Compound, Space group, Theory, Mean net atomic charge of Cs from Bader analysis [e], Mean net atomic charge of Li from Bader analysis [e], Mean net atomic charge of U from Bader analysis [e], Mean net atomic charge of Cl from Bader analysis [e]
CsLiUCl5, C2/c, r2SCAN+U, 0.89, 0.91, 2.15, -0.79